Calculated properties

HSE06 gives ScZrIn (space group I4mm) an energy of formation of -0.37 eV per atom.
PET-OMat-S (machine-learned potential) predicts that Pd4GeSi (space group P4mm) has an energy of formation of -0.55 eV per atom.
GGA-PBEsol predicts that TiCu2Ag2Te4 (space group I-42m) has an energy of formation of -0.25 eV per atom.
r²SCAN gives cotunnite hafnium dioxide (space group Pnma) an energy of formation of -3.69 eV per atom. When HfO2 (phase not stated) is measured, the formation enthalpy is -271 kcal/mol, or -3.92 eV/atom (298 K).